{"formula": "oxygen at the coincidence-lattice interface of copper (111) with the nitrogen-terminated (0001) face of WC-type TaN", "case": "one solute atom per 0.66 nm², matched at 4:3 surface cells, rotated by 30°, TaN strained by -0.6% and -0.6%", "xc": "RPBE", "remark": "the same calculation in r2SCAN missed its lab check; an idealized interface, with no sites tried inside the TaN; the fracture surfaces are metastable", "solute-induced change in the work of separation per solute atom in the Rice-Wang model, solute on the Cu side after fracture (negative = embrittling) [eV]": -1.39}
{"formula": "C54 TiSi2 with B substituted on Si sites at the (101) twin boundary", "case": "one solute atom per 0.80 nm², with a the shortest axis and c the longest", "xc": "GGA-PBEsol", "remark": "not checked against measurements", "Rice-Wang change in work of separation per solute atom, solute left in its as-cleaved position (negative if embrittling) [eV]": -0.17}
{"formula": "O at the Mo(110)/α-Al2O3(0001) coincidence interface with Al-terminated α-Al2O3", "case": "one solute atom per 0.77 nm², matched at 11:4 surface cells, rotated by 7.1°, Al2O3 strained by 2.4% and -3.9%", "xc": "r²SCAN", "remark": "this method missed its lab check; an idealized interface, with no sites tried inside the Al2O3; the cell's two interfaces act on each other across the thin layer", "solute-induced change in the work of separation per solute atom in the Rice-Wang model, solute on the Mo side after fracture (negative = embrittling) [eV]": 0.39, "change in work of separation per unit area (solute on the Mo fracture surface) [J/m²]": 0.08}
{"formula": "interstitial O at the metastable form of the coincidence interface of Al-terminated θ-CuAl2(001) with N-terminated WC-type TaN(0001)", "case": "one solute atom per 1.08 nm², matched at 3:15 surface cells, rotated by 15°, TaN strained by 0.1% and -3.7%", "xc": "GGA-PBEsol", "remark": "the same calculation in r2SCAN missed its lab check; an idealized interface, with no sites tried inside the TaN; the clean interface may be only metastable; a lower structure may exist; the fracture surfaces are metastable; the conductor would break within itself first", "Rice-Wang ΔW_sep per solute, solute retained on the cleaved CuAl2 surface (< 0 embrittling) [eV]": 0.12}
{"formula": "W substituting for Ir at the Σ5 (310)[001] symmetric tilt grain boundary in IrAl with the CsCl structure", "case": "one solute atom per 0.85 nm²", "xc": "r²SCAN", "remark": "not checked against measurements", "Rice-Wang change in work of separation per solute atom, solute left in its as-cleaved position (negative if embrittling) [eV]": 1.37, "change in ideal work of separation per area, solute remaining where cleavage leaves it [J/m²]": 0.26, "free-surface segregation energy ΔE_seg^FS in IrAl, relative to the solute on a substitutional bulk site, with the solute where cleavage leaves it (negative = segregation favored) [eV]": 0.83}
{"formula": "Cl at the Cu(111)/Ru(0001) coincidence interface", "case": "one solute atom per 0.72 nm², matched at 13:12 surface cells, rotated by 16.1°, Ru strained by -2.7% and -2.7%", "xc": "RPBE", "remark": "the same calculation in r2SCAN missed its lab check; an idealized interface, with no sites tried inside the Ru; the conductor would break within itself first", "solute-induced change in the work of separation per solute atom in the Rice-Wang model, solute on the Cu side after fracture (negative = embrittling) [eV]": -3.02}
{"formula": "C at the (11-24)[1-100] symmetric tilt grain boundary of hcp Ru", "case": "one solute atom per 0.65 nm²", "xc": "r²SCAN", "remark": "only its sign was checked against measurements; the host has moments that may be an artifact", "Rice-Wang change in work of separation per solute atom, solute left in its as-cleaved position (negative if embrittling) [eV]": -0.25, "change in ideal work of separation per area, solute remaining where cleavage leaves it [J/m²]": -0.06}
{"formula": "Al substituting for Si at the coincidence interface of tetragonal WSi2(110) with Ti-terminated TiN(111)", "case": "one solute atom per 0.71 nm², matched at 4:9 surface cells, rotated by 0.2°, TiN strained by 1.2% and 0.4%", "xc": "RPBE", "remark": "the same calculation in r2SCAN missed its lab check; an idealized interface, with no sites tried inside the TiN; the conductor would break within itself first", "Rice-Wang ΔW_sep per solute, solute retained on the cleaved TiN surface (< 0 embrittling) [eV]": 1.16}
{"formula": "Co at the coincidence-type interphase boundary between (111)-oriented Cu and (0001)-oriented, Ta-terminated trigonal Ta2N", "case": "one solute atom per 0.72 nm², matched at 13:9 surface cells, rotated by 13.9°, Ta2N strained by -1.2% and -1.2%", "xc": "GGA-PBEsol", "remark": "the same calculation in r2SCAN missed its lab check; an idealized interface, with no sites tried inside the Ta2N; the conductor would break within itself first", "Rice-Wang ΔW_sep per solute, solute retained on the cleaved Ta2N surface (< 0 embrittling) [eV]": 0.14}
{"formula": "H at the Σ13 (510)[001] symmetric tilt grain boundary in bcc Mo", "case": "one solute atom per 0.76 nm²", "xc": "RPBE", "remark": "only its sign in r2SCAN was checked against measurements", "Rice-Wang ΔW_sep per solute, most favorable free-surface site on either side of the fracture (< 0 embrittling) [eV]": -0.39}
{"formula": "titanium at the coincidence-lattice interface of molybdenum (110) with the nitrogen-terminated (0001) face of WC-type TaN", "case": "one solute atom per 1.05 nm², matched at 15:14 surface cells, rotated by 0.4°, TaN strained by 1.4% and -0.7%", "xc": "GGA-PBEsol", "remark": "the same calculation in r2SCAN missed its lab check; an idealized interface, with no sites tried inside the TaN; the fracture surfaces are metastable", "Rice-Wang ΔW_sep per solute, solute retained on the cleaved TaN surface (< 0 embrittling) [eV]": -2.39}
{"formula": "S substituting for Al at the Σ5 (210)[001] symmetric tilt grain boundary in RuAl with the CsCl structure", "case": "one solute atom per 1.19 nm²", "xc": "RPBE", "remark": "not checked against measurements", "Rice-Wang ΔW_sep per solute, most favorable free-surface site on either side of the fracture (< 0 embrittling) [eV]": -0.99}
{"formula": "P substituting for W at the coincidence interface of tetragonal WSi2(110) with Si-terminated 3C-SiC(111)", "case": "one solute atom per 0.71 nm², matched at 4:9 surface cells, rotated by 0.2°, SiC strained by -1.7% and -2.5%", "xc": "GGA-PBEsol", "remark": "the same calculation in r2SCAN missed its lab check; an idealized interface, with no sites tried inside the SiC", "Rice-Wang ΔW_sep per solute, solute retained on the cleaved WSi2 surface (< 0 embrittling) [eV]": -1.38}
{"formula": "coherent Rh(111)/Ru(0001) interface doped with Si", "case": "one solute atom per 0.75 nm², matched at 1:1 surface cells, rotated by 0°, Ru strained by -0.6% and -0.6%", "xc": "r²SCAN", "remark": "this method missed its lab check; an idealized interface, with no sites tried inside the Ru; the host has moments that may be an artifact; the conductor would break within itself first", "solute-induced change in the work of separation per solute atom in the Rice-Wang model, solute on the Rh side after fracture (negative = embrittling) [eV]": -0.60, "change in work of separation per unit area (solute on the Rh fracture surface) [J/m²]": -0.13}
{"formula": "Co at the Ir(111)/TiN(111) coincidence interface with N-terminated TiN", "case": "one solute atom per 1.02 nm², matched at 16:13 surface cells, rotated by 13.9°, TiN strained by 0.8% and 0.8%", "xc": "RPBE", "remark": "the same calculation in r2SCAN missed its lab check; an idealized interface, with no sites tried inside the TiN", "Rice-Wang ΔW_sep per solute, solute retained on the cleaved TiN surface (< 0 embrittling) [eV]": 0.16}
{"formula": "F_i at the (211) twin in C11b WSi2", "case": "one solute atom per 0.85 nm²", "xc": "r²SCAN", "remark": "not checked against measurements", "Rice-Wang ΔW_sep per solute, most favorable free-surface site on either side of the fracture (< 0 embrittling) [eV]": -3.78, "change in work of separation per unit area (solute at its most stable site on either fracture surface) [J/m²]": -0.71, "E_seg^FS (interstitial in bulk WSi2 → lowest-energy site on either fracture surface, negative = bound) [eV]": -7.03}
{"formula": "Cu segregant at the Ti-terminated Mo(110)/TiN(111) coincidence interface", "case": "one solute atom per 0.98 nm², matched at 14:13 surface cells, rotated by 0.8°, TiN strained by 0.2% and -2.7%", "xc": "r²SCAN", "remark": "this method missed its lab check; an idealized interface, with no sites tried inside the TiN", "solute-induced change in the work of separation per solute atom in the Rice-Wang model, solute on the Mo side after fracture (negative = embrittling) [eV]": -0.51, "change in work of separation per unit area (solute on the Mo fracture surface) [J/m²]": -0.08}
{"formula": "Cl at the Σ11 (113)[1-10] symmetric tilt grain boundary of fcc Ir", "case": "one solute atom per 0.86 nm²", "xc": "r²SCAN", "remark": "only its sign was checked against measurements", "Rice-Wang ΔW_sep per solute, most favorable free-surface site on either side of the fracture (< 0 embrittling) [eV]": -5.74, "change in work of separation per unit area (solute at its most stable site on either fracture surface) [J/m²]": -1.07}
{"formula": "interstitial C at the coincidence interface of B20 CoSi(001) with Ta-terminated WC-type TaN(0001)", "case": "one solute atom per 1.54 nm², matched at 8:21 surface cells, rotated by 0°, TaN strained by -0.5% and -1.5%", "xc": "GGA-PBEsol", "remark": "the same calculation in r2SCAN missed its lab check; an idealized interface, with no sites tried inside the TaN; the interface was relaxed in a higher electronic state; a lower, rearranged form isn't counted; the conductor would break within itself first", "Rice-Wang ΔW_sep per solute, solute retained on the cleaved TaN surface (< 0 embrittling) [eV]": -0.33}
{"formula": "Ta on the Sc sublattice at the Σ5 (210)[001] symmetric tilt GB of Cu3Au-type Al3Sc", "case": "one solute atom per 1.12 nm²", "xc": "RPBE", "remark": "not checked against measurements", "Rice-Wang ΔW_sep per solute, most favorable free-surface site on either side of the fracture (< 0 embrittling) [eV]": -0.19}
{"formula": "substitutional S on the Al sublattice at the Σ5 (310)/[001] STGB in θ-CuAl2", "case": "one solute atom per 0.91 nm²", "xc": "GGA-PBEsol", "remark": "not checked against measurements", "Rice-Wang ΔW_sep per solute, most favorable free-surface site on either side of the fracture (< 0 embrittling) [eV]": -0.90}
{"formula": "interfacial Ti at coincident Mo(110)/3C-SiC(111) (Si-terminated)", "case": "one solute atom per 0.84 nm², matched at 6:5 surface cells, rotated by 19.5°, SiC strained by 2.3% and 0.2%", "xc": "RPBE", "remark": "the same calculation in r2SCAN missed its lab check; an idealized interface, with no sites tried inside the SiC; includes a transfer of charge that parted faces wouldn't have", "Rice-Wang ΔW_sep per solute, solute retained on the cleaved SiC surface (< 0 embrittling) [eV]": 0.59}
{"formula": "C at the coincidence interface of Cu(111) with C-terminated 3C-SiC(-1-1-1)", "case": "one solute atom per 0.72 nm², matched at 13:9 surface cells, rotated by 13.9°, SiC strained by -1.4% and -1.4%", "xc": "r²SCAN", "remark": "this method missed its lab check; an idealized interface, with no sites tried inside the SiC; includes a transfer of charge that parted faces wouldn't have", "Rice-Wang ΔW_sep per solute, solute retained on the cleaved SiC surface (< 0 embrittling) [eV]": -0.48, "change in Griffith work of interfacial separation due to the solute, per unit area, solute on the SiC free surface after cleavage [J/m²]": -0.11}
{"formula": "C at the coincidence interface of Mo(110) with N-terminated wurtzite AlN(000-1)", "case": "one solute atom per 0.84 nm², matched at 6:5 surface cells, rotated by 19.5°, AlN strained by 1.4% and -0.6%", "xc": "RPBE", "remark": "the same calculation in r2SCAN missed its lab check; an idealized interface, with no sites tried inside the AlN; includes a transfer of charge that parted faces wouldn't have", "Rice-Wang ΔW_sep per solute, solute retained on the cleaved AlN surface (< 0 embrittling) [eV]": -1.77}
{"formula": "Al replacing Si at the (211) twin in C11b-structured MoSi2", "case": "one solute atom per 0.85 nm²", "xc": "GGA-PBEsol", "remark": "not checked against measurements", "Rice-Wang change in work of separation per solute atom, solute left in its as-cleaved position (negative if embrittling) [eV]": 0.60}
{"formula": "Cl substituting for Ni at the Σ5 (310)[001] symmetric tilt grain boundary in fluorite NiSi2", "case": "one solute atom per 0.92 nm²", "xc": "r²SCAN", "remark": "not checked against measurements; a lower, rearranged form isn't counted; the fracture surfaces are metastable; the cut leaves faces that lie above the crystal's plain ones", "Rice-Wang ΔW_sep per solute, most favorable free-surface site on either side of the fracture (< 0 embrittling) [eV]": -3.82, "change in work of separation per unit area (solute at its most stable site on either fracture surface) [J/m²]": -0.67, "E(solute at its most stable site on either fracture surface) − E(solute substituted in bulk NiSi2) [eV]": -7.03}
{"formula": "Al at the Σ11 (332)[1-10] symmetric tilt grain boundary of fcc Cu", "case": "one solute atom per 1.20 nm²", "xc": "RPBE", "remark": "only its sign in r2SCAN was checked against measurements", "Rice-Wang ΔW_sep per solute, most favorable free-surface site on either side of the fracture (< 0 embrittling) [eV]": 0.05}
{"formula": "Cl substituting for Ni at the coincidence interface of Si-terminated NiSi2(111) with Ti-terminated TiN(111)", "case": "one solute atom per 0.88 nm², matched at 7:12 surface cells, rotated by 10.9°, TiN strained by -2.8% and -2.8%", "xc": "RPBE", "remark": "the same calculation in r2SCAN missed its lab check; an idealized interface, with no sites tried inside the TiN; the conductor would break within itself first", "Rice-Wang ΔW_sep per solute, solute retained on the cleaved NiSi2 surface (< 0 embrittling) [eV]": -2.23}
{"formula": "Al substituting for Co at the Σ5 (310)[001] symmetric tilt grain boundary in fluorite CoSi2", "case": "one solute atom per 0.89 nm²", "xc": "r²SCAN", "remark": "not checked against measurements; the host has moments that may be an artifact; the fracture surfaces are metastable", "Rice-Wang ΔW_sep per solute, most favorable free-surface site on either side of the fracture (< 0 embrittling) [eV]": -0.55, "change in work of separation per unit area (solute at its most stable site on either fracture surface) [J/m²]": -0.10, "E(solute at its most stable site on either fracture surface) − E(solute substituted in bulk CoSi2) [eV]": -2.79}
{"formula": "Mo segregant at the N-terminated Ru(0001)/TiN(111) coincidence interface", "case": "one solute atom per 1.01 nm², matched at 16:13 surface cells, rotated by 13.9°, TiN strained by 0.3% and 0.3%", "xc": "GGA-PBEsol", "remark": "the same calculation in r2SCAN missed its lab check; an idealized interface, with no sites tried inside the TiN", "Rice-Wang ΔW_sep per solute, solute retained on the cleaved TiN surface (< 0 embrittling) [eV]": 0.06}
{"formula": "Cl substituting for Si at the coincidence interface of Si-terminated CoSi2(111) with bcc Ta(110)", "case": "one solute atom per 1.22 nm², matched at 5:8 surface cells, rotated by 24.7°, Ta strained by 0.5% and -1.5%", "xc": "RPBE", "remark": "the same calculation in r2SCAN missed its lab check; an idealized interface, with no sites tried inside the Ta; the conductor would break within itself first", "solute-induced change in the work of separation per solute atom in the Rice-Wang model, solute on the Ta side after fracture (negative = embrittling) [eV]": -3.88}
{"formula": "interstitial H at the (101) twin boundary in MnP-type NiSi", "case": "one solute atom per 1.01 nm²", "xc": "RPBE", "remark": "not checked against measurements; the fracture surfaces are metastable", "Rice-Wang change in work of separation per solute atom, solute left in its as-cleaved position (negative if embrittling) [eV]": -0.51}